WO2F2 adsorbed on Si-terminated t-WSi2(112); rev-vdW-DF2; ΔE_ZPE upon adsorption: 0.03 eV; sum of net atomic Bader charges over the adsorbate: -1.86 e; ΔΦ (after minus before adsorption) at one adsorbate per 1.24 nm²: 0.51 eV; ω_max of the adsorbate (harmonic): 651 cm^-1
clean copper (111) surface, reaction HfCp(NMe2)3 → C11H22HfN3* + H* (by C-H scission; HfCp(NMe2)3 = (cyclopentadienyl)tris(dimethylamido)hafnium) at a full inhibitor layer of 2,2,6,6-tetramethyl-3,5-heptanedione (enol) (bound by Hthd → C11H19O2* + ½ H2; 1.3 per nm²), less one molecule per cell,, 1.48 nm² cell, gas at 10 Pa; transition-state theory on rev-vdW-DF2//r2SCAN+rVV10 (remark: not checked against measurements; a product has no bond to the surface, and might desorb; the inhibitors move aside, over an unknown barrier; with estimated vibrations); log10 k_r (reverse reaction, k_r in s⁻¹) at 250 °C: 10.8
dissociative electron attachment to gas-phase SiFClBrI yielding SiFClBr⁻ + I; CCSD(T)//ωB97X-D3(BJ) (remark: not checked against measurements); thermodynamic threshold energy at 0 K: 0.23 eV
wurtzite AlN with Ca on 25% of the cation sites and Zr on 25% of the cation sites, stress-free, one quasi-random Al24Ca12Zr12N48 cell; PBEsol; c-axis longitudinal acoustic velocity with piezoelectric stiffening: 6.93 km s⁻¹
ZrO2 (amorphous), one N2 molecule, at one cell's lowest site, centred 2.06 Å from the nearest atom of the undisturbed glass, closest contact N to O 2.41 Å; r2SCAN on r2SCAN+rVV10 geometries (remark: not checked against measurements; a learned potential made the glass; bonds of the glass change; for the intact gas, which may also react with the glass); ΔE_sol (free gas → dissolved state, negative if exothermic): 1.46 eV
bare AlN(10-10), band of the symmetric N-C stretch of CH3 bonded to N (mixed with the rock of CH3 bonded to N; one mode per cell) at the reacting site after the step SiMe3(NMe2) → SiMe3* + NMe2*, 0.9 nm² cell; PBEsol (remark: the product may have lower forms); harm. freq.: 969 cm^-1
the gas-phase reaction CF3Cl → CF3 + Cl; a collision-limit estimate on ωB97M-V//PBE0-D3(BJ) (remark: not checked against measurements); log10 of the upper-bound first-order rate constant (s⁻¹) in the high-pressure limit at 200 °C: -23.3; log10 of the upper-bound first-order rate constant (s⁻¹) in the high-pressure limit at 300 °C: -16.2; log10 of the upper-bound first-order rate constant (s⁻¹) in the high-pressure limit at 400 °C: -11.3
unpassivated Ge(100) surface, p(2×2) reconstruction with buckled dimers, etch step CHF3(g) → CHF2 (on 1 Ge) + F (on 1 Ge) (CHF3 breaking its C-F bond), 1.28 nm² cell; rev-vdW-DF2//r2SCAN+rVV10 (remark: not checked against measurements); activation barrier relative to the adsorbed state: 1.03 eV; transition state energy with respect to the separated reactants: 0.84 eV; E_a,rev: 1.92 eV; overall activation energy, taken as the largest climb from any state to a later one: 1.03 eV
amorphous indium gallium zinc oxide with an atomic ratio of In:Ga:Zn = 4:2:3, O atom (bonded to 2 In and 1 Ga at 1.84 to 2.14 Å), defect-free, quenched sample 2; HSE06 on r2SCAN geometries (remark: such values missed their lab check; a learned potential made the glass; the sign means little, as η is near 1); C_Q (e²qQ/h) of ¹⁷O: -3.48 MHz
atomic Cl on the Al-terminated θ-CuAl2(001) surface, 1.4 Cl atoms/nm², most stable site; RPBE on rescaled rev-vdW-DF2 geometries (remark: the same calculation in rev-vdW-DF2 missed its lab check on pure metals); adsorption energy (Cl taken from gaseous HCl minus ½ H2, negative if exothermic): -1.29 eV
GaAs [F-43m], S on As's site at the As core of the 90° Shockley partial, Burgers vector 1/6⟨112⟩, line along ⟨110⟩, glide plane (111), core structure: glide set, with the double-period reconstruction, one defect per 16.0 Å of line; r2SCAN (remark: not checked against measurements; includes the potential of a charged line, which depends on the cell); charge transition level ε(-1/-3) at the dislocation core, relative to the bulk VBM: 0.62 eV
zinc-blende boron monophosphide [F-43m], zirconium-on-boron substitution (ZrB), charge +1, Zr relaxed off the site; PBEsol (partly with r2SCAN force constants) + T-matrix (remark: not checked against measurements; from a small supercell, whose images affect the defect strongly); resonance frequency for phonon scattering: 3.9 THz
C adatom overlayer on Si-terminated TiSi2(111) (C54 phase), 1.36 nm² cell; rev-vdW-DF2 (remark: the surface itself rearranges; at best metastable in rev-vdW-DF2; lies above a mixture of thinner and denser layers in rev-vdW-DF2); surface work function at 11.0 adsorbates/nm²: 4.91 eV; Δq_Bader per adsorbate (mean, negative for electron gain) at 11.0 nm⁻²: -2.20 e
amorphous indium gallium zinc oxide with an atomic ratio of In:Ga:Zn = 1:3:6, Zn atom (neighbours O at 1.95, 2.00, 2.05 and 2.29 Å; nearest metal Ga at 2.75 Å; 1.85 Å from the defect) at an O vacancy (charge +1; the missing O was bonded to 1 Ga and 3 Zn; nearest metals Ga at 1.8 Å, Zn at 1.9 Å, Zn at 2.1 Å, Zn at 2.6 Å and Ga at 3.1 Å); r2SCAN (remark: a learned potential made the glass; this form is never the stable one in HSE06); s contribution to the local spin moment in the PAW sphere: 0.050 electrons; p-orbital spin population in the atom's PAW sphere: 0.043 electrons; d-orbital spin population in the atom's PAW sphere: 0.007 electrons
a 5-atom Cu cluster on bare cubic TaN(100), distorted, unreacted with the surface; PBEsol (remark: the same calculation in r2SCAN+rVV10 missed its lab check; a soft, vacancy-free slab, unlike the real crystal; the flat form isn't level); energy of the heaped or upright form less the flat-lying form: -0.01 eV
niobium(III) nitride [P-6m2], ruthenium-on-nitrogen substitution (RuN); optB86b-vdW on r2SCAN geometries (remark: not checked against measurements; may not be converged with the cell's size); Ru impurity formation energy, referenced to bulk Ru and N2: 9.93 eV
gas-phase reaction Zr(allyl)(NMe2)3 → Zr(NMe2)3 + allyl; a collision-limit estimate on ωB97M(2)//PBE0-D3(BJ) (remark: not checked against measurements); log10 of the upper-bound first-order rate constant (s⁻¹) in the high-pressure limit at 200 °C: -11.5; log10 of the upper-bound first-order rate constant (s⁻¹) in the high-pressure limit at 300 °C: -6.2; log10 of the upper-bound first-order rate constant (s⁻¹) in the high-pressure limit at 400 °C: -2.5
the reaction RhCp(CO)2* → Rh(cyclo[CCHCHCHCH])(CO)2* + H* on Rh(111) precovered with 1.3 (Cp) per nm², 1.57 nm² cell; r2SCAN+rVV10//rev-vdW-DF2 (remark: the same calculation in rev-vdW-DF2 missed its lab check on clean surfaces' barriers; the barrier may be too high, as the path starts above the reactants' lowest state; the slab's lower magnetic state isn't used; the clean surface's value is doubtful); E_TS(covered) − E_TS(clean), both relative to the gas phase: 0.05 eV
tetragonal P42/nmc HfO2 with Gd and Nb substituting 6.25% and 6.25% of the cations, respectively, stress-free, one quasi-random Hf28Gd2Nb2O64 cell; r2SCAN+rVV10 (remark: the tetragonal cell is distorted, and is tetragonal only on average); mean Bader charge on Gd atoms: 2.22 e; mean Bader charge on Hf atoms: 2.74 e; mean Bader charge on Nb atoms: 2.84 e; mean Bader charge on O atoms: -1.36 e
monoclinic HfO2 [P21/c], Be on Hf's site, net spin 0 μB at charge 0 and 1 μB at charge -1, in a metastable form at charge -1; r2SCAN (remark: it has rearranged away from the named sites; the same atoms are lower as another defect; one charge is never the lowest (negative U); the carrier changes its orbital on the way; one vibration describes it poorly; the host also self-traps holes; from an extrapolated curve; such barriers missed their lab check, and real ones can be far lower); classical hole capture barrier at charge -1 from the configuration coordinate diagram: 0.60 eV; non-radiative hole-capture barrier by Marcus theory, starting from charge state -1: 0.33 eV
CH3C(CH2)CH3* → CH3C(CH)CH3* + H* on Mo(110); rev-vdW-DF2 (remark: this method missed its lab check); forward barrier E_a,fwd, referenced to the adsorbed reactant: 0.51 eV; transition-state energy referenced to the vapour-phase reactant: -1.09 eV
gas-phase formation of Sn(SiCl3)Cl3 and HCl from SnCl4 and SiHCl3 by silylation; PW6B95-D3(BJ)//ωB97X-D3(BJ) (remark: not checked against measurements); activation enthalpy ΔH‡ at 298 K for the singlet pathway from isolated reactants: 207.6 kJ mol⁻¹
silicon dangling bond back-bonded to three silicon atoms near the interface of HfSiO4 with Si(001), 0.6 Å into the Si from interface 1, the upper (001) face of Si against HfSiO4, total charge 0, reaction: Si• + H2 → Si-H + H; RPBE (remark: one path at one site in one model; the released atom ends up bonded, not free; the same calculation in HSE06 missed its lab check); E_IS relative to neutral DB + H2(g): 0.38 eV; energy at the top of the minimum-energy path relative to the unreacted neutral dangling bond and isolated H2: 1.50 eV; E(separated products) − E(separated reactants): 1.34 eV
SiH(CH3)2* → Si(CH3)2* + H* on Ru(0001); RPBE//rev-vdW-DF2 (remark: not checked against measurements); energy of reaction with all species adsorbed separately: -0.03 eV
As_2O≡Ga• centre near the interface of Al2O3 on Ga-terminated GaAs(001), 0.8 Å into the GaAs from interface 1, the upper cation-terminated (001) face of GaAs against Al2O3, total charge 0, reaction: Ga-H + H′2 → Ga-H′ + HH′; HSE06 (remark: one path at one site in one model; the start was held apart, and is no minimum; a doubtful saddle; no saddle lies above both ends; not checked against measurements); forward activation energy: 0.00 eV
amorphous indium gallium zinc oxide with an atomic ratio of In:Ga:Zn = 1:1:4, Zn atom (with a share of the trapped electrons; neighbours O at 1.93 and 2.03 Å; nearest metal Zn at 2.42 Å; 1.53 Å from the defect) at an O vacancy (charge 0; the missing O was bonded to 1 In and 3 Zn; nearest metals Zn at 1.5 Å, Zn at 1.7 Å, Zn at 1.8 Å, In at 2.3 Å and Zn at 3.3 Å); HSE06 ΔSCF on r2SCAN geometries (remark: not checked against measurements; a learned potential made the glass); zinc 2p core-level binding energy minus its mean value in the film without defects: 0.80 eV
amorphous indium gallium zinc oxide with an atomic ratio of In:Ga:Zn = 2:2:1, O atom (bonded to 1 In, 1 Ga and 1 Zn; to 1 In, 1 Ga and 2 Zn without the defect; 3.08 Å from the defect) at interstitial H (charge -1; as H on metal; nearest metals Ga at 1.6 Å, Ga at 2.4 Å, Zn at 2.5 Å, Zn at 3.0 Å and In at 3.5 Å); r2SCAN (remark: such values missed their lab check; a learned potential made the glass; usually not the lowest form at this charge; includes a lasting rearrangement of the glass); C_Q (e²qQ/h) of ¹⁷O: 5.11 MHz; quadrupole asymmetry parameter η: 0.39
gas-phase dissociative ionization e⁻ + ZnEt(OiPr) → Zn(OiPr)⁺ + C2H5 + 2 e⁻; ωB97M-V//ωB97X-D3(BJ) (remark: not checked against measurements); thermodynamic threshold energy at 0 K: 11.03 eV
otherwise hydrogen-covered (0001) face of 4H-SiC with bilayer steps, reaction SiCl4(g) → SiCl3* + Cl* (dissociative adsorption; SiCl3 goes to the C atom and Cl to the Si atom) at an atom of a step's edge and the lower terrace's nearest (bare C and bare Si), 2.62 nm² cell; RPBE//r2SCAN+rVV10 (remark: not checked against measurements); binding energy before reaction (negative if bound): 0.21 eV; overall reaction energy, from the separated reactants to the product: -0.83 eV
m-ZrO2(-111) fluorinated to 18.0 F per nm², reaction ZrI3* + F* + HI(g) → ZrI4* + HF(g) at a top Zr atom (originally bonded to already come out onto the surface, 6.4 Å from its site, and has 6 F), in a rebuilt form of the surface, 1.33 nm² cell; HSE06-D3(BJ)//r2SCAN+rVV10 (remark: not checked against measurements; a state may be metastable; includes a rearrangement of the surface; the surface has many rebuilt forms, and lower ones may exist; the surface is metastable, as it has a lower form); ligand uptake energy (negative = exothermic): 0.18 eV
anatase TiO2 with 4 interstitial H and 1 Ti vacancy in 8 formula units, lowest arrangement found, stress-free, space group P1, the ideal anatase cell's axes a ≤ b; PBEsol on r2SCAN+rVV10 geometries (remark: this method missed its lab check); high-frequency dielectric constant along a: 6.28; high-frequency dielectric constant along b: 5.94; ε_∞ along c: 5.25
rocksalt-structured GaN with substitutional In at a cation fraction of 4.17%, stress-free, one quasi-random Ga46In2N48 cell; LDA (remark: the same calculation in r2SCAN+rVV10 missed its lab check); energy difference from the wurtzite phase, E − E_wurtzite: 867.7 meV per formula unit